First-principles data

## Sr2CuTaO6 (space group #12)
r²SCAN results
shear modulus: 54.2 GPa
Young's modulus (Y): 141 GPa
Poisson's ratio: 0.30
density: 6.72 g/cc
B: 93.2 GPa
elastic anisotropy index Aᵁ: 2.3

## ThAg2 (space group #191)
r²SCAN results
L*: 85
colour parameter a*: -1
b* value: 11
CIELAB chroma C*: 11

## NaHg2GaCl4 (space group #1)
r2SCAN+rVV10 results
electron effective mass at 6° from the a axis: 0.33 mₑ
electron effective mass at 17° from the normal to the ac plane: 0.45 mₑ
out-of-plane (⊥ ab) electron effective mass m*: 0.98 mₑ

## Y2FeIr2 (space group Immm)
r²SCAN results
Y 4d contribution to N(E_F) in states per eV per Y atom: 0.56
Fe 3d contribution to N(E_F) in states per eV per Fe atom: 0.57
Ir 5d contribution to N(E_F) in states per eV per Ir atom: 0.31

## Tb3ReO7 (space group #38)
r²SCAN results
bulk modulus K: 145 GPa

## KNaLiBr3 (space group #11)
r2SCAN+rVV10 results
principal EFG component V_zz at the K site: 0.95 ×10²¹ V/m²
potassium electric field gradient (EFG) asymmetry parameter: 0.31
modulus of the potassium nuclear quadrupole coupling e²Qq/h: 1.39 MHz
position of the highest-frequency peak in the potassium NQR spectrum: 0.706 MHz
principal EFG component V_zz at the Na site: 0.29 ×10²¹ V/m²
sodium electric field gradient (EFG) asymmetry parameter: 0.51

## Sr10RhRu4O20 (space group #87)
r²SCAN results
principal EFG component V_zz at the Rh site: -5.45 ×10²¹ V/m²
rhodium electric field gradient (EFG) asymmetry parameter: 0.00
principal EFG component V_zz at the Ru site: 4.97 ×10²¹ V/m²
ruthenium electric field gradient (EFG) asymmetry parameter: 0.18
modulus of the ruthenium nuclear quadrupole coupling e²Qq/h: 55.3 MHz
position of the highest-frequency peak in the ruthenium NQR spectrum: 16.5 MHz

## TiMoFe4 (space group #216)
r²SCAN results
Ti magnetic moment: -0.42 μ_B
Mo magnetic moment: 0.25 μ_B
Fe magnetic moment: 2.55 μ_B

## YCo2Al10 (space group Cmcm)
r²SCAN results
resistivity × MFP, worst axis: 35.9 ×10⁻¹⁶ Ω m²

## Fr2LiCeCl6 (space group #225)
r2SCAN+U results
average volume per atom: 31.1 Å^3/atom

## RbKAgAs (space group #40)
r2SCAN+rVV10 results
As 4s orbital occupancy per atom: 1.8
occupied As 4s band center relative to the valence band maximum: -9.47 eV
As 4p orbital occupancy per atom: 4.6
occupied As 4p band center relative to the valence band maximum: -0.97 eV

## BiCo3O8 (space group #12)
r2SCAN+U results
calculated band-gap energy: 1.37 eV